compound  symmetry  system  theory  remark  result
titanium monosilicide  Pnma, orthorhombic  Si vacancy (VSi)  r²SCAN + dilute-defect thermodynamics with r²SCAN vibrations  this method missed its lab check on diffusion in compounds; uses lower magnetic states in which it wasn't relaxed  lg cd at thermal equilibrium, 400 °C, stoichiometric material, cd per lattice site -16.4; lg cd at thermal equilibrium, 400 °C, +0.2 at.% Si off stoichiometry, cd per lattice site -27.6; lg cd at thermal equilibrium, 400 °C, +0.2 at.% Ti off stoichiometry, cd per lattice site -5.9
Al2Sc  Fd-3m  Sc vacancy  RPBE + dilute-defect thermodynamics with r²SCAN vibrations  the same calculation in r2SCAN missed its lab check on diffusion in compounds  lg cd at thermal equilibrium, 400 °C, stoichiometric material, cd per lattice site -13.2; lg cd at thermal equilibrium, 400 °C, +0.2 at.% Al off stoichiometry, cd per lattice site -8.9; lg cd at thermal equilibrium, 400 °C, +0.2 at.% Sc off stoichiometry, cd per lattice site -17.6
NiAl  Pm-3m  Ni on Al's site  RPBE + dilute-defect thermodynamics with r²SCAN vibrations  not checked against measurements  lg cd at thermal equilibrium, 400 °C, stoichiometric material, cd per lattice site -5.2; lg cd at thermal equilibrium, 400 °C, +0.2 at.% Al off stoichiometry, cd per lattice site -10.3; lg cd at thermal equilibrium, 400 °C, +0.2 at.% Ni off stoichiometry, cd per lattice site -2.7
niobium disilicide  P6222, hexagonal  Si interstitial (Si(i)), non-split, open-site interstitial, lowest E_f of those found  PBEsol + dilute-defect thermodynamics with r²SCAN vibrations  not checked against measurements  lg cd at thermal equilibrium, 400 °C, stoichiometric material, cd per lattice site -24.3; lg cd at thermal equilibrium, 400 °C, +0.2 at.% Nb off stoichiometry, cd per lattice site -31.1; lg cd at thermal equilibrium, 400 °C, +0.2 at.% Si off stoichiometry, cd per lattice site -17.7